Calculations on an In atom (bonded to 5 O; 3.42 Å from the defect) at an O vacancy holding one H (charge +1; as H on metal; the missing O was bonded to 4 In; nearest metals In at 2.2 Å, In at 2.2 Å, In at 2.5 Å, In at 3.1 Å and Zn at 3.4 Å) in amorphous In-Ga-Zn-O (In:Ga:Zn = 10:1:1) with r2SCAN meta-GGA (remark: such values missed their lab check, which had only other elements; a learned potential made the glass) yield a ¹¹⁵In NMR quadrupolar coupling parameter C_Q of 398 MHz and an EFG asymmetry parameter η of 0.23.

Calculations on HfO₂ in the tetragonal P42/nmc structure with Mg replacing 3.12% of the cations, charge-balanced by vacancies on 1.56% of the O sites (ε_xx = ε_yy = -3% referred to the polar phase's (001) plane, this phase's own lowest-energy orientation, one SQS realization, Hf₃₁MgO₆₃) with r²SCAN+rVV10 (remark: the tetragonal cell is distorted, and is tetragonal only on average) yield a Mg effective coordination number of 5.8, a mean Mg bond length of 2.106 angstrom, a Hf effective coordination number of 6.7, a mean Hf bond length of 2.117 angstrom, an O effective coordination number of 3.4 and a mean O bond length of 2.117 angstrom.

Calculations on the reaction O-H* + Hf(MeCp)2Me(OMe) → O-Hf(MeCp)2(OMe)* + CH4 (first ligand exchange) on OH-terminated α-Al₂O₃(0001) with a bridging-OH coverage of 15.3 per nm² (periodic surface cell, 1.37 nm²) with r²SCAN+rVV10 (remark: this method missed its lab check on barriers) yield an activation barrier relative to the adsorbed state of 1.79 eV, a transition state energy with respect to the isolated reactants of 0.81 eV, a reverse activation barrier measured from the adsorbed final state of 2.26 eV and an overall energy barrier including desorption (largest rise from any state to a later one) of 1.79 eV.

With RPBE//rev-vdW-DF2, we obtain for the reaction 1/2 [RhCl3]2(g) + 3/2 H2(g) → Rh(s) + 3 HCl(g) (remark: this method missed its lab check, putting depositions too far uphill) a reaction energy without zero-point or thermal corrections of -1.59 eV, a thermodynamic driving force as ΔG of reaction at 200 °C, each gas at 1 bar of -2.21 eV, a thermodynamic driving force as ΔG of reaction at 300 °C, each gas at 1 bar of -2.33 eV and a thermodynamic driving force as ΔG of reaction at 400 °C, each gas at 1 bar of -2.46 eV.

With rev-vdW-DF2//r²SCAN+rVV10, we obtain for initially bare MgO(100), after adsorbing 0.7 HF per nm² (1.41 nm² cell) an E_vac(modified) − E_vac(unmodified), each relative to the potential deep in the slab of 0.50 eV.

With r²SCAN+rVV10, we obtain for atomic O adsorbed on bare cubic TaN(100), distorted (surface concentration 0.65E14 cm-2) (remark: this method missed its lab check; a lower magnetic state wasn't used; distant slab atoms move, so it may depend on the cell's size; the thin slab distorts; the surface is metastable, as it has a lower form; a bond of the surface opens) an adsorbate binding energy E_b (more negative = stronger binding) of -7.19 eV and an adsorption energy relative to ½ O₂ of -4.36 eV.

Calculations on wz-GaN with a cation-site In concentration of 33.3% ((0001) thin film under -3% biaxial strain, one quasirandom Ga₃₂In₁₆N₄₈ supercell, monodomain state) with r2SCAN meta-GGA (remark: the same calculation in r2SCAN+rVV10 missed its lab check) yield an effective piezoelectric coefficient d33,f of a clamped film along the film normal of 1.42 pm/V.

With B2GP-PLYP-D3(BJ)//ωB97X-D3(BJ), we obtain for the gas-phase dissociation YOCl → YCl + O (remark: not checked against measurements) a D_0 of 6.58 eV.

With rev-vdW-DF2 with HSE06 band edges, we obtain for interstitial F in HfZrO4 (P-1) (an ordered alloy, with the pure elements as reservoirs) (remark: a lower state may be missing; not checked against measurements) a defect formation energy E^f for a mid-gap Fermi level of -1.47 eV and a q minimizing the formation energy E_f(q) at E_F = E_g/2 above the VBM of -1 e.

With DFT (PBEsol), we obtain for the perovskite modification of LaLuO₃ ((001)-oriented film under +2% biaxial strain, space group P21/m) (remark: not checked against measurements; 4f levels left out) a computed band-gap energy of 4.50 eV.

Calculations on the reaction O-H* + O-WF5* → (O)2WF4* + HF (later ligand exchange; following O-H* + WF6 → O-WF5* + HF; the grafted W is bonded to one O of the surface) on amorphous SiO2 with 4.1 OH per nm² (1.45 nm² cell) with r²SCAN+rVV10 (remark: one patch of a glass that a learned potential made) yield a zero-point vibrational energy correction to the barrier height of -0.04 eV and a ZPE(separated products) − ZPE(initial state) of -0.10 eV.

Calculations on the complex formed by As at a substitutional site and a C interstitial defect in diamond cubic silicon (charge state +1) with r2SCAN meta-GGA (remark: such values missed their lab check; one k-point can split like atoms by about 0.3 eV; the frozen core may make Si's shifts 10 to 20% too large) yield a defect-induced change in the 2p binding energy of one silicon atom 4.3 Å from the center of the defect (initial-state model, relative to the perfect crystal) of 0.02 eV, a defect-induced change in the 2p binding energy of one silicon atom 4.8 Å from the center of the defect (initial-state model, relative to the perfect crystal) of 0.18 eV and a defect-induced change in the 2p binding energy of one silicon atom 5.4 Å from the center of the defect (initial-state model, relative to the perfect crystal) of 0.23 eV.

Calculations on MoO₂(C₂H₄)I* → MoO₂I* + C₂H₄* on Mo(110) with harmonic transition-state theory on rev-vdW-DF2 (remark: this method missed its lab check on barriers) yield a log10 of the forward rate constant in s⁻¹ at 200 °C of 5.9, a log10 of the forward rate constant in s⁻¹ at 300 °C of 7.2 and a log10 of the forward rate constant in s⁻¹ at 400 °C of 8.1.

Calculations on the perovskite modification of LaScO₃ ((111) film at 0% biaxial strain, space group Pnma, pseudocubic axes a ≤ b ≤ c, single domain at 0 K and fixed strain) with r²SCAN+rVV10 with PBEsol's Born charges and ε∞ (remark: not checked against measurements; functionals give different space groups) yield an orientationally averaged static dielectric constant of 30.4, a static relative permittivity along the film normal of 29.7, a static dielectric constant along a of 30.1, a static dielectric constant along b of 30.6 and a c-axis static dielectric constant of 30.6.

With r²SCAN ΔSCF on r²SCAN+rVV10 geometries, we obtain for a Hf atom (in C6H18HfN3; bonded to 3 N, and to 2 N of the surface) of the adsorbed product of the step N-Hf(NEtMe)3* + NH3 → N-Hf(NH2)(NEtMe)2* + HNEtMe (earlier: Hf(NEtMe)4 binds at N-H and loses NEtMe as HNEtMe) on β-Si3N4(0001) with 6.0 NH2 and 6.0 NH per nm² (coverage 0.67 per nm²) (remark: not checked against measurements; the product may have lower forms; less sure for a transition metal in a compound) a hafnium 4f7/2 photoemission binding-energy shift ΔE_b, referenced to Hf bound to 4 N in tetrakis(ethylmethylamino)hafnium gas of -0.99 eV, an initial-state part of the Hf 4f7/2 shift (relative to Hf bonded to 4 N in gaseous Hf(NEtMe)4) of -0.24 eV and a final-state (screening) part of the Hf 4f7/2 shift (relative to Hf bonded to 4 N in gaseous Hf(NEtMe)4) of -0.75 eV.

With r2SCAN meta-GGA, we obtain for interstitial Ta in monoclinic HfO2 (P21/c) (net spin 0 μB at charge +5 and 1 μB at charge +4) (remark: the same atoms are lower as another defect; an unsure charge correction; such values missed their lab check) an E_rel (q = +5, from the q = +4 geometry) of 0.87 eV, a HR factor, q = +5, starting at the q = +4 geometry of 21, an effective phonon frequency ħΩ for charge state +5 in the +5/+4 configuration coordinate diagram of 34 meV, an E_rel (q = +4, from the q = +5 geometry) of 0.90 eV, a HR factor, q = +4, starting at the q = +5 geometry of 21 and an effective phonon frequency ħΩ for charge state +4 in the +5/+4 configuration coordinate diagram of 35 meV.